Simulation summary

HSE06 predicts that monoclinic tin germanide SnGe2 [Cm] (remark: doubtful: the average over energy may be far from the value at the Fermi level itself, and can even change the other way) has a density of states within about 0.4 eV of the Fermi level of 0.043 states/eV per atom.
PET-MAD-S 1.6 (machine-learned potential) gives a neutral Nb-site vacancy (site 2 of 3) in monoclinic Hf5Nb3CN7 [Pm] (32-atom cell, μi = μi(pure element)) a defect formation energy of 1.85 eV.
revTPSS predicts that neutral interstitial H in 6R-CaSi2 [R-3m] (supercell size: 24 atoms, chemical potential limit: Si-rich) (remark: doubtful: it includes the strain energy of another functional's geometry) has a defect formation energy of 0.26 eV.
HISS gives Li replacing Ga in hexagonal Cu-Zn-Ga compound Cu6ZnGa [P-6m2] (1 in every 6 substituted) a density of states within about 0.4 eV of the Fermi level of 0.219 states/eV per atom.
r²SCAN gives B2 TiCo a density of states within about 0.4 eV of the Fermi level of 0.635 states/eV per atom, a spin polarisation near the Fermi level of 64.27 % and a largest spin moment on one atom of 1.391 μB.
vdW-DF-cx predicts that Cl substituting for Se in Hg4S2SeTe [Pmm2] (1 in 4) (remark: doubtful: it includes the strain energy of another functional's geometry) has a substitution energy of -0.03 eV.
vdW-DF-cx gives a neutral Pd-site vacancy (site 4 of 4) in tetragonal La-Zr-Pd compound La2ZrPd9 [P4/mmm] (24 atoms/cell) a density of states within about 0.4 eV of the Fermi level of 0.223 states/eV per atom.
SG4 predicts that the (100) surface of Hf2TiGe2 [P4/mbm] (10.3 Å film) has a density of states within about 0.2 eV of the Fermi level of 1.064 states/eV per atom.
PBEsol predicts that the tetragonal yttrium manganese boride YMn2B2 (1 0 0) surface [I4/mmm] (film thickness 5.1 Å) has a density of states within about 0.2 eV of the Fermi level of 0.873 states/eV per atom, a spin polarisation near the Fermi level of -17.72 % and a largest spin moment on one atom of 2.580 μB.
PBEsol gives the (11-20) surface of NaSmSe2 [R-3m] (8.4 Å film) a work function of 4.58 eV.
r²SCAN+rVV10 gives orthorhombic Ni-Al compound Ni2Al [Pnma] a density of states within about 0.4 eV of the Fermi level of 0.600 states/eV per atom.
WC gives the monoclinic Co-Ag-Al compound Co3Ag2Al (1 0 0) surface [C2/m] (film thickness 12.2 Å) a density of states within about 0.2 eV of the Fermi level of 0.938 states/eV per atom, a spin polarisation near the Fermi level of -60.62 % and a largest spin moment on one atom of 1.705 μB.
PBEsol gives a neutral Cu-site vacancy (4-fold site) in tetragonal La-Pd-Cu-Al compound La2PdCu3Al4 [P-4m2] (40-atom cell, μi = μi(pure element)) a defect formation energy of 0.80 eV.
PBEsol predicts that the monoclinic Ta-W compound Ta10W (1 0 0) surface [C2/m] (film thickness 17.5 Å) has a work function of 3.71 eV.
PET-OMat-S (machine-learned potential) predicts that Rh3Ni2Pt2 [Cmcm] has a bulk modulus of 221 GPa.
PBEsol predicts that the (11-20) surface of hexagonal Gd2O2S [P-3m1] (7.6 Å film) has a mean distance to the nearest neighbour of 2.304 Å, a distance between the film's outermost nuclei of 5.909 Å and a shortest distance between two atoms of 2.156 Å.
HSE06 predicts that rhombohedral Pt-Pd-Cu compound PtPd3Cu3 [R-3] has a calculated band gap of 0.00 eV.
PBEsol gives Co2Pd2Ni5 [C2/m] a volume of 11.4 Å³/atom.
PBEsol predicts that P replacing N in orthorhombic titanium iron nitride Ti3FeN [Cmcm] (1 in every 6 substituted) has a substitution energy of 3.00 eV.
PBEsol predicts that the orthorhombic zirconium titanium nitride Zr2TiN (1 0 0) surface [Immm] (film thickness 9.9 Å) has a surface energy of 2.40 J/m2.
r²SCAN predicts that NbVO5 [P21/m] has a volume of 13.1 Å³/atom.
LDA gives a neutral H interstitial in Sc2AgGa2 [P4/mbm] (30-atom cell) a density of states within about 0.4 eV of the Fermi level of 0.602 states/eV per atom.
WC predicts that trigonal Nb-W-Co compound NbWCo4 [P-3m1] has a density of states within about 0.4 eV of the Fermi level of 1.494 states/eV per atom.
WC predicts that orthorhombic Ba-Ir-In compound BaIrIn2 [Cmcm] has a density of states within about 0.2 eV of the Fermi level of 0.527 states/eV per atom.
r²SCAN gives Cr replacing Si in tetragonal Ag4SiO4 [P4_2/n] (1 in every 4 substituted) a net spin moment of the cell of 2 μB and a largest spin moment on one atom of 1.534 μB.
PBEsol gives vanadium replacing Mo (site 1 of 2) in monoclinic zinc molybdenum oxide Zn3Mo2O9 [P2_1/m] (1 in every 4 substituted) (remark: doubtful: a label or description may not fit the structure that was computed) a calculated widest gap near the Fermi level of 2.788 eV.
r²SCAN+D3(BJ)-ATM gives Sn substituting for Bi in Cs2Rb2HgBi2 [R-3m] (1 in 8) a substitution energy of 1.20 eV.
PBEsol predicts that Pt replacing Ni (site 1 of 3) in trigonal Co-Ni-Cu compound Co4Ni3Cu3 [P3m1] (x_Pt = 16.7%) has a density of states within about 0.4 eV of the Fermi level of 0.971 states/eV per atom, a spin polarisation near the Fermi level of -59.79 %, a net spin moment of the cell of 16.42 μB and a largest spin moment on one atom of 1.748 μB.
PBEsol predicts that the orthorhombic barium gallium germanide Ba3Ga2Ge2 (0 1 0) surface [Immm] (film thickness 5.0 Å) has a calculated band gap of 0.00 eV.
PBEsol predicts that the trigonal barium manganese tungsten oxide BaMnWO6 (11-20) surface [P312] (film thickness 5.1 Å) has a surface energy of 0.65 J/m2.
PBEsol gives a (100)-oriented film of titanium carbide Ti2C (about 10 Å thick, with zirconium in place of the outermost titanium) a work function of 3.22 eV.
r²SCAN+SOC gives Ti replacing Sc in Heusler ScPd2Sn [Fm-3m] (1 in every 8 substituted) a density of states within about 0.4 eV of the Fermi level of 0.454 states/eV per atom.